## MgSnO2 (Pm), In substituting for Mg (site 2 of 3), 1 in 6
r2SCAN+D3(BJ) results
total magnetization of the cell: 1 Bohr magnetons
largest on-site spin moment: 0.079 Bohr magnetons

## Zr2S3Se (P-3m1), neutral S vacancy (VS) (site 2 of 3), simulation box of 36 atoms
PBE results
remark: doubtful: the moment doesn't fit the electron count, so bands are partly filled on this k-mesh
total magnetization of the cell: 1.47 Bohr magnetons
largest on-site spin moment: 0.345 Bohr magnetons

## GeBi2Sb2S7 (P3m1), neutral H interstitial defect (H_i), simulation box of 36 atoms
HSE06 results
remark: doubtful
total magnetization of the cell: 0.500 Bohr magnetons
largest on-site spin moment: 0.058 Bohr magnetons

## GeSi5N8 (Pm), substitutional C impurity at the N site (CN) (site 7 of 8), x_C = 12.5%
r2SCAN results
total magnetization of the cell: 1 Bohr magnetons
largest on-site spin moment: 0.381 Bohr magnetons